| crystal | symmetry | system | theory | remark | net spin moment of the cell [μB] | largest spin moment on one atom [μB] |
|---|---|---|---|---|---|---|
| ramsdellite O2Ti | - | phosphorus on the titanium site (PTi), 1 in every 8 substituted | optPBE-vdW | - | 0.992 | 0.598 |
| AlAs2Ga2Sb | Pm | neutral arsenic vacancy (VAs) (site 2 of 4), periodic cell with 24 atoms | DFT-PBEsol | doubtful | 0.481 | 0.028 |
| Cu2GeHgS2Se2 | C2 | chlorine on the selenium site (ClSe), 1 in every 8 substituted | DFT (LDA) | doubtful: the moment doesn't fit the electron count, so bands are partly filled on this k-mesh | 0.744 | 0.200 |
| Ba2WO5 | Pnma | Cs substituting for Ba (site 1 of 2), 1 in 8 | DFT (LDA) | - | 1 | 0.201 |